## Al<sub>3</sub>Ag(111) (space group Pm-3m), 9.4 Å thick film
RPBE+D3 results
work function Φ: 3.96 eV

## TiVC<sub>2</sub>(11-20) (space group R-3m), 7.5 Å thick film
GGA-PBE results
work function Φ: 4.09 eV

## AuCu<sub>3</sub>Sn<sub>4</sub>(10-10) (space group P-3m1), 3.7 Å thick film
GGA-PBE results
work function Φ: 4.32 eV

## L11 PtAg (space group R-3m), (11-20) surface, 8.3 Å film
GGA-PBE results
work function Φ: 4.42 eV